According to DFT (r2SCAN), Ge2ON2 (Imm2) has a mean atoms-in-molecules (AIM) charge on Ge of 2.28 e, a mean atoms-in-molecules (AIM) charge on O of -1.29 e and a mean atoms-in-molecules (AIM) charge on N of -1.63 e.

According to r2SCAN shifted to the HSE06 gap, SrYSe2F (P4/nmm) has a refractive index in the long-wavelength limit of 2.32, an optical permittivity ε_opt of 5.37, a 589 nm refractive index of 2.43, an optical birefringence (λ → ∞) of 0.099, a double refraction for 589 nm light of 0.169 and an optical absorption edge at 1 μm⁻¹ (direct transitions only) of 0.88 eV.

At the DFT (r2SCAN) level, Pd2AuBi2 (Immm) shows an electronic density of states at the Fermi level N(EF) of 0.39 per eV per atom.

At the r2SCAN+rVV10 level, TaNbCS2 (P3m1) shows a reflectivity at 450 nm of 37 %, a reflectivity at 550 nm of 31 %, a reflectivity at 633 nm of 25 % and a reflectivity at 650 nm of 26 %.

At the r2SCAN+rVV10 level, C18H14O (P-1) shows a valence-band separation Ev1 − Ev2 of 0.11 eV.

At the DFT (r2SCAN) level, Rb2KNbOF5 (I4mm) shows a K quadrupolar coupling magnitude of 0.675 MHz, a max. NQR freq. (K) of 0.337 MHz, a niobium electric field gradient (Vzz) of -0.48 ×10²¹ V/m², a η of the EFG at Nb of 0.00, a Nb quadrupolar coupling magnitude of 3.75 MHz and a max. NQR freq. (Nb) of 0.625 MHz.

According to DFT (r2SCAN), BaPdAgSn2 (P4/nmm) has a plasma frequency of 4.65 eV, a √⟨v_F²⟩ of 6.61 ×10⁵ m/s, a ρ·λ of 15.6 ×10⁻¹⁶ Ω m², a smallest intraband plasma frequency of 3.62 eV, a max. plasma freq. of 5.09 eV and a resistivity scaling figure of merit ρλ for the best axis of 13.0 ×10⁻¹⁶ Ω m².

According to r2SCAN+rVV10, SrAcAlS4 (P2_1/m) has a volume per atom of 25.1 Å³ per atom.

According to DFT (r2SCAN), Ag3Au3Ga2 (Cmcm) has an electronic density of states at the Fermi level N(EF) of 0.27 per eV per atom.

At the DFT (r2SCAN) level, RbCrUO6(OH)·H2O (P2_1/c) shows a formation energy of -2.08 eV atom⁻¹.

At the r2SCAN+rVV10 level, C12H18F12FeN6Sb2 (R-3) shows an energy above the convex hull of 231 meV/atom, a crystal binding energy relative to isolated atoms of 4.41 eV atom⁻¹, a density of 2.20 g/cm^3 and a formation energy with SOC of -0.795 eV atom⁻¹.

According to hybrid DFT (HSE06), La3TcO7 (Cmcm) has a calculated smallest direct gap of 1.67 eV.

At the DFT (r2SCAN) level, SrMg2InGe (I4mm) shows a bulk modulus B of 45 GPa.

At the DFT (r2SCAN) level, MoSi2-type Au2Al shows an electronic density of states at the Fermi level N(EF) of 0.22 per eV per atom.

According to DFT (r2SCAN), Au5Zn (P4/mmm) has an average interband contribution to Im(ε) in the 800–2500 nm range of 24.

At the DFT (r2SCAN) level, NASICON-type BaTi4(PO4)6 shows a n(O 2p) per atom summed over filled states of 5.0 and an occupied O 2p band centre relative to the VBM of -2.71 eV.

According to DFT (r2SCAN), TaMnRuSi (F-43m) has a mean atoms-in-molecules (AIM) charge on Ta of 1.24 e, a mean atoms-in-molecules (AIM) charge on Mn of -0.09 e, a mean atoms-in-molecules (AIM) charge on Ru of -1.12 e and a mean atoms-in-molecules (AIM) charge on Si of -0.03 e.

At the r2SCAN+rVV10 level, YSeI (Pmmn) shows a n(Y 4d) per atom summed over filled states of 1.8, a n(Se 4p) per atom summed over filled states of 4.7, an occupied Se 4p band centre relative to the VBM of -1.72 eV, a n(I 5p) per atom summed over filled states of 5.3 and an occupied I 5p band centre relative to the VBM of -1.47 eV.

According to r2SCAN+rVV10, Bi2Cu2ScO4Te2 (I4/mmm) has a plasma frequency of 2.80 eV, a √⟨v_F²⟩ of 5.71 ×10⁵ m/s, a ρ·λ of 37.5 ×10⁻¹⁶ Ω m², a smallest intraband plasma frequency of 0.61 eV, a max. plasma freq. of 3.40 eV and a resistivity scaling figure of merit ρλ for the best axis of 25.7 ×10⁻¹⁶ Ω m².

At the DFT (r2SCAN) level, Fe2RuZnC (P4/mmm) shows an elastic stiffness constant C11 of 351 GPa, an elastic stiffness constant C12 of 92.6 GPa, an elastic stiffness constant C13 of 95.9 GPa, an elastic stiffness constant C33 of 473 GPa, an elastic stiffness constant C44 of 69.1 GPa and an elastic stiffness constant C66 of 76.6 GPa.

At the DFT (r2SCAN) level, YbMnSi (Pnma) shows an average Bader volume of Yb of 16.3 Å^3, an average Bader volume of Mn of 15.7 Å^3 and an average Bader volume of Si of 25.4 Å^3.

At the hybrid DFT (HSE06) level, CaV2(PO4)3 (C2) shows a calculated Eg of 1.74 eV.

At the r2SCAN+U+rVV10 level, SrAg2MnCl6 (R-3) shows a me* in the ab plane of 0.39 m_0 and an effective mass of electrons along the crystallographic c axis of 0.44 m_0.

At the r2SCAN+rVV10 level, Cs5AtBr4 (Immm) shows a DOS effective mass md* of the conduction band of 0.36 m_0, a 300 K effective density of conduction-band states NC of 5.5e+18 cm⁻³, an energy of the next conduction band above the lowest one of 0.67 eV, an effective mass of a hole (m*h) of 1.4 m_0, a valence band DOS mass of 4.6 m_0 and an effective DOS Nv (T = 300 K) of 2.4e+20 cm⁻³.